Simulation summary

HSE06 hybrid DFT run on AlHg₂CuTe₄ [Pmn2₁] finished: calculated minimum direct energy gap = 0.966 eV, median photon energy of the optical transitions = 4.170 eV
r2SCAN meta-GGA run on B2 AlIr [Pm3̄m], +1.5% (111) biaxial strain finished: mean atomic volume = 13.7 Å³/atom
PBEsol+DMFT run on TlRhFeHf [F4̄3m] finished: largest long-lived d-shell local moment in the paramagnetic state = 0.600 μB, maximum short-time (τ = 0) d-shell moment = 1.840 μB, effective mass enhancement = 1.832
DFT (PBEsol) run on Rh₅Ge [C2/m], -1.5% (001) biaxial strain finished: density of states N(E) averaged over approximately EF ± 0.2 eV = 1.147 states/eV per atom, energy relative to the unstrained structure = 10.44 meV/atom, average in-plane stress (tensile positive) = -8.229 GPa